Fe2IrPt [I4/mmm] by r²SCAN => Fermi velocity (RMS average) 4.72 10⁵ m/s
Na₂Ba₄O₃ [#21] by r²SCAN => theoretical density 3.04 g/cm³, ΔE vs. competing phases 85 meV per atom, cohesive energy 3.87 eV atom⁻¹, density of states at the Fermi level 0.29 per eV per atom
Th₂Cu₂Se [#166] by r²SCAN => theoretical density 9.75 g/cm³, cohesive energy 5.24 eV atom⁻¹, density of states at the Fermi level 0.809 per eV per atom
SrAgAl [#198] by r²SCAN => enthalpy of formation -0.24 eV atom⁻¹
RbNa₂TbCl₆ [#146] by GGA-PBEsol => enthalpy of formation -2.10 eV atom⁻¹
BaHBr (barium hydride bromide) [#129] by G0W0 with spin-orbit coupling => calculated band gap Eg 5.22 eV
ScAuGe [P-6m2] by BEEF-vdW => magnetization M 0.00 μB/atom
TbRu2Sb [Fm-3m] by r²SCAN (remark: 4f moments left out) => magnetization M 0.00 μB/atom